| crystal | system | theory | remark | work function [eV] |
|---|---|---|---|---|
| MoReSe4 | sheet, +0.75% biaxial strain in its plane | PBEsol | - | 4.4 |
| ReSSe | nanosheet, constrained to the WSSe lattice | LDA | doubtful | 4.5 |
| Mo2NbS5Se3W | nanosheet, biaxial strain ε_∥ = +2% | vdW-DF-cx | doubtful | 5.8 |
| ZnSiS3 | sheet, on the lattice of CdSiS3 | HSE06 | doubtful: this k-mesh is coarse for a metal | 5.3 |
| Hf2S2SeTe | nanosheet, biaxial strain ε_∥ = -2.4% | PBEsol | doubtful | 5.0 |
| S2Se2SnTi | nanosheet | PBE | doubtful | 5.9 |
| Ga2SeTe2 | nanosheet | RPBE | - | 5.0 |
| CrS2 | sheet | PBE | doubtful | 5.0 |
| MoO6Te | nanosheet | LDA | doubtful | 8.2 |
| Mo2NbSe8Ta | nanosheet, uniaxial ΔL/L_0 = +0.75% along the in-plane direction orthogonal to a shortest lattice vector | r2SCAN | - | 5.6 |
| GaLiTe2 | nanosheet, constrained to the InGaTe2 lattice | r2SCAN | doubtful | 6.3 |
| GeSSe7Si3 | nanosheet | PW91 | doubtful | 5.5 |